Computed values

Q: What does RPBE//rev-vdW-DF2 give for the elementary step *Al(CH₃) + *H → *Al + *CH₄ over Ru(0001)?
A: The activation barrier from the separately adsorbed reactants is 1.84 eV.

Q: What does RPBE//rev-vdW-DF2 give for the CHCHCHCH + O → CHCHCHC + OH reaction with all species adsorbed on Mo(110)?
A: The activation barrier from the separately adsorbed reactants is 1.28 eV.